Simulation summary

According to SevenNet-0 (machine-learned potential), CuLi2InF6 (R3) (remark: without LO-TO splitting) has a highest phonon wavenumber at q = 0 (without LO–TO splitting) of 419 cm⁻¹. At the SevenNet-0 (machine-learned potential) level, Li2BeSn (F-43m) (remark: without LO-TO splitting) shows a highest phonon wavenumber at q = 0 (without LO–TO splitting) of 323 cm⁻¹. At the PET-OMat-S (machine-learned potential) level, TiNbAu8Ag2 (P4/mmm) (remark: without LO-TO splitting) shows a highest phonon wavenumber at q = 0 (without LO–TO splitting) of 228 cm⁻¹. At the DFT-PBEsol level, Sc3In2N5 (Immm) (under biaxial strain of +1.5% in the (100) plane) (remark: without LO-TO splitting) shows a highest phonon wavenumber at q = 0 (without LO–TO splitting) of 587 cm⁻¹. According to SevenNet-l3i5 (machine-learned potential), ScAgIn2 (Fm-3m) (remark: without LO-TO splitting) has a highest phonon wavenumber at q = 0 (without LO–TO splitting) of 135 cm⁻¹. According to DFT-r2SCAN, Pb2Hg2SSe3 (P3m1) (remark: without LO-TO splitting) has a highest phonon wavenumber at q = 0 (without LO–TO splitting) of 182 cm⁻¹. According to DFT-HSE06, MgSn2Sb2 (R-3m) (remark: without LO-TO splitting) has a highest phonon wavenumber at q = 0 (without LO–TO splitting) of 175 cm⁻¹. According to PET-OMat-S+D3(BJ) (machine-learned potential), GaAlSe3 (Cmc21) (remark: without LO-TO splitting) has a highest phonon wavenumber at q = 0 (without LO–TO splitting) of 338 cm⁻¹. At the PET-OMat-S (machine-learned potential) level, TaNb5N6 (Amm2) (remark: without LO-TO splitting) shows a highest phonon wavenumber at q = 0 (without LO–TO splitting) of 650 cm⁻¹. According to PET-OMAD-S (machine-learned potential), ScIn2Ga2N5 (Imm2) (remark: without LO-TO splitting) has a highest phonon wavenumber at q = 0 (without LO–TO splitting) of 658 cm⁻¹. At the PET-OMat-S (machine-learned potential) level, Hg2Cd3S3Se2 (R3m) (remark: without LO-TO splitting) shows a highest phonon wavenumber at q = 0 (without LO–TO splitting) of 271 cm⁻¹. According to DFT-HSE06, As2O2Te (I4/mmm) (remark: without LO-TO splitting) has a highest phonon wavenumber at q = 0 (without LO–TO splitting) of 401 cm⁻¹. According to PET-OMat-S (machine-learned potential), Mn2Ga3 (P-3m1) (remark: without LO-TO splitting) has a highest phonon wavenumber at q = 0 (without LO–TO splitting) of 257 cm⁻¹. At the SevenNet-l3i5 (machine-learned potential) level, Zr5In2Sn (I4/mmm) (remark: without LO-TO splitting) shows a highest phonon wavenumber at q = 0 (without LO–TO splitting) of 168 cm⁻¹. According to PET-OMAD-S (machine-learned potential), Ag5Mg3 (C2/m) (remark: without LO-TO splitting) has a highest phonon wavenumber at q = 0 (without LO–TO splitting) of 276 cm⁻¹. According to DFT-HSE06, Lu2SnSe (R-3m) (remark: without LO-TO splitting) has a highest phonon wavenumber at q = 0 (without LO–TO splitting) of 169 cm⁻¹.